Computed values

Formula	System	Method	Remark	Result
HfCl4 on the Hf/N-terminated (100) surface of HfN	-	optB88-vdW//rev-vdW-DF2	the same calculation in rev-vdW-DF2 missed its lab check; the program warned about an electronic state	adsorption energy ΔE_ads (exothermic negative) -4.52 eV; formation energy w.r.t. Hf(s) + HCl(g) + H2(g) -10.36 eV
the gas-phase reaction ReBr6 → ReBr5 + Br	-	PBE0-D3(BJ)	spin-orbit coupling is treated only roughly	reactant Re-Br distance to the leaving group 2.433 Å; Σ(Wiberg-Mayer bond orders) to the leaving ligand 0.89; relaxed force constant of the breaking bond 159 N/m; atoms-in-molecules (AIM) charge on the leaving ligand in the reactant -0.30 e; unrelaxed electronic dissociation energy 164 kJ mol⁻¹
clean (001) facet of m-HfO2	etch step *HfBr2 + HBr(g) → *HfBr2-Br + H (on 1 O) (HBr splitting its H-Br bond; once the site has reacted with 2 HBr), 1.06 nm² supercell	r²SCAN+rVV10	not checked against measurements; other bonds change too; the product isn't quite the equation's; the surface is metastable, as it has a lower form	ΔE_rxn (separated reactants → product) -1.42 eV
gas-phase reaction SnMe → Sn + Me	-	CCSD(T)//PBE0-D3(BJ)	spin-orbit coupling is treated only roughly	bond dissociation enthalpy, ΔH_298 203.6 kJ mol⁻¹
hydrogenated a-SiCN containing 39 atom % H (Si36N22C28H54 supercell)	reaction Si-C + NH3 → Si-NH2 + H-C of one molecule with one Si-C bond, scission of a representative 1.85 Å bond, with 1 N and 3 C around the attacked silicon and 1 H and 3 Si around the leaving carbon, whose other bonds lie 104°, 111° and 116° from it	r²SCAN+rVV10	this method missed its lab check on reaction energies; the glass is a bond-switching model; other bonds change too	free energy change of the reaction at 25 °C with every gaseous species at 1 bar 2.27 eV; free energy change of the reaction at 400 °C with every gaseous species at 1 bar 2.93 eV; free energy change of the reaction at 900 °C with every gaseous species at 1 bar 3.77 eV
amorphous phase of Ta3N5	reaction Ta-N + HF → Ta-F + H-N of one molecule with one Ta-N bond, attack on Ta bonded to 5 N, cleaving one typical 1.91 Å bond to N that links 3 Ta, at 118° and 127° to that bond	PBE0-D3(BJ) on r²SCAN+rVV10 geometries	a learned potential made the glass; the molecule splits at another bond first; the attacked bond doesn't fully break	calculated band gap E_g of the simulation cell (Γ point, product) 2.96 eV
gas-phase reaction In(allyl) → In + allyl	-	a collision-limit estimate on PBE0-D3(BJ)	not checked against measurements; spin-orbit coupling is treated only roughly	log10 k_∞ (s⁻¹), upper bound, 200 °C -3.8; log10 k_∞ (s⁻¹), upper bound, 300 °C -0.4; log10 k_∞ (s⁻¹), upper bound, 400 °C 2.0
beta-Si3N4	Ta atom occupying a Si lattice site (TaSi), charge 0, spin 1/2, about Cs symmetry, nucleus: Si with 4 N at 1.70 to 1.73 Å, 3.2 Å from the atom with the most spin	PBEsol on HSE06 geometries	-	net unpaired spin inside the atomic Voronoi polyhedron 0.008 electrons